r2SCAN+D4 predicts that zinc molybdenum oxide (R3̄, rhombohedral) has a formation energy of -1.93 eV per atom. Measurements on ZnMoO4 (P-1) find a formation enthalpy of -1139.7 kJ/mol.
r²SCAN predicts that lead hafnium oxide (R3c, rhombohedral) has a formation energy of -2.76 eV per atom.